Simulation summary

[BEEF-vdW] SnGeO2 in Pc: formation energy = -1.32 eV/atom
[optB88-vdW] Co2ZnSn in Fm-3m (remark: doubtful: it includes the strain energy of another functional's geometry): formation energy = -0.01 eV/atom